Simulation summary

Task: estimate the transition-state theory on rev-vdW-DF2//r²SCAN+rVV10 result for bis(ethylcyclopentadienyl)ruthenium adsorbed on a full inhibitor layer of trimethoxy(propyl)silane (bound by Si(nPr)(OMe)3 + H* → SiC5H13O2* + CH4O; 2.5 per nm²), less one molecule per cell, on amorphous HfO2 surface bearing 6.7 OH groups per nm² (lateral cell area 1.19 nm², under 10 Pa of gas) (remark: not checked against measurements; one patch of a glass that a learned potential made; with estimated vibrations).
Answer: base-10 logarithm of the equilibrium fractional coverage of the intact adsorbate at 250 °C, without reactions -6.5

Q: What does DD-RSH-CAM give for Sn_B in cubic BN (remark: this method missed its lab check on levels)?
A: The PL FWHM (300 K, hole capture, initial charge 0) is 0.65 eV.

Q: What does LAK on r²SCAN geometries give for InAs (F-43m) with Sn on 1.56% of the In sites (2.8×10²⁰ cm⁻³) (periodic array of neutral dopants, at the undoped r2SCAN+rVV10 lattice, no spin-orbit coupling) (remark: not checked against measurements; the sampled k-points may miss some valleys)?
A: The EF − EC (undoped host with the same number of electrons in jellium) is 1.072 eV.

Q: What does RPBE//rev-vdW-DF2 give for the dissociation of adsorbed CH2NH2 into adsorbed CHNH2 and H on Co(0001)?
A: The Ea from the adsorbed reactant is 0.63 eV.

Q: What does ωB97M-V//ωB97X-D3(BJ) give for an intermediate in the oxidative addition reaction RhCl(CO)2 + SiH4 → RhH(SiH3)Cl(CO)2 in the gas phase (singlet, with both the reactant and the product bonds) (remark: not checked against measurements)?
A: The enthalpy minus the summed enthalpies of the isolated reactants, all at 298 K is -76.8 kJ mol⁻¹.

Task: estimate the scalar-relativistic CCSD(T) result for an isolated pair of neutral Be and Al atoms (lowest electronic state found, relative to the separate atoms) (remark: not checked against measurements).
Answer: energy relative to the separated atoms at R = 0.6 Å 107.8 eV, energy relative to the separated atoms at R = 0.7 Å 67.22 eV, energy relative to the separated atoms at R = 0.8 Å 44.62 eV, energy relative to the separated atoms at R = 0.9 Å 31.26 eV, energy relative to the separated atoms at R = 1 Å 22.73 eV and energy relative to the separated atoms at R = 1.1 Å 16.78 eV

Task: estimate the HSE06 on r²SCAN geometries result for a Ga atom (bonded to 4 O at 1.81 to 1.92 Å) (the lower in coupling of 2 such) in a-In–Ga–Zn–O with cation ratio In:Ga:Zn = 1:3:2 (undefected host, quenched structure no. 5) (remark: such values missed their lab check; a learned potential made the glass).
Answer: ⁷¹Ga quadrupolar coupling constant C_Q 19.0 MHz

Task: estimate the rev-vdW-DF2 result for AlH2(hfac) adsorbed on Cu(111) (hfac: hexafluoroacetylacetonate) (remark: a bond is so stretched that an adsorbate may be little more than its pieces).
Answer: ΔZPE of adsorption -0.05 eV, total net Bader charge summed over the adsorbate atoms 0.07 e, ΔΦ upon adsorption (1 adsorbate per 1.41 nm²) -0.16 eV and wavenumber of the stiffest harmonic adsorbate mode 3156 cm⁻¹

Q: What does r²SCAN ΔSCF on r²SCAN+rVV10 geometries give for a Si atom (bonded to N and 3 C) of intact adsorbed SiMe3(NEt2) on Ru(0001) surface with a 1/4 ML p(2×2) oxygen adlayer in hcp hollow sites (adsorbed at an areal density of 0.99/nm²) (remark: not checked against measurements)?
A: The initial-state part of the Si 2p3/2 shift (relative to Si bonded to N and 3 C in gaseous SiMe3(NEt2), after adding the adsorbate-free surface's work function) is 1.45 eV.

Task: estimate the harmonic transition-state theory on rev-vdW-DF2 result for the dissociation of adsorbed CH3N(C)CH2CNCH into adsorbed CH3N(C)CH2CNC and H on Ni(111) (remark: this method missed its lab check on barriers).
Answer: lg(k_fwd/s⁻¹) at 200 °C 8.8, lg(k_fwd/s⁻¹) at 300 °C 9.5, lg(k_fwd/s⁻¹) at 400 °C 10.1 and log10(k_rev/s⁻¹) at 300 °C, per site at unit coverages 7.1

Q: What does PBEsol + Landauer transport give for the Σ59 (3 3 10)[1-10] symmetric tilt grain boundary in bcc Ta (remark: the same calculation in r2SCAN missed its lab check; may include another fault beside the boundary; may depend on the cell's size)?
A: The area-normalized resistance is 0.938 fΩ m², the mean electron reflection probability is 62.7 % and the Landauer conductance per unit area is 0.6687 ×10¹⁵ S/m².

Task: estimate the DD-PBE0 on HSE06 geometries result for F_C in 4H-SiC (4H polytype, charge +2, spin 1/2, on the quasi-cubic site of C, about Cs symmetry, nucleus: F with 2 Si at 1.87 to 1.90 Å, part of the defect, 2.5 Å from the atom with the most spin) (remark: this charge is never the stable one).
Answer: Fermi contact hyperfine constant for ¹⁹F 1901 MHz, ¹⁹F axial hyperfine parameter (A∥ − a_iso)/2 50.3 MHz and ∫(ρ↑ − ρ↓) dV over the atom's Voronoi cell 0.119 electrons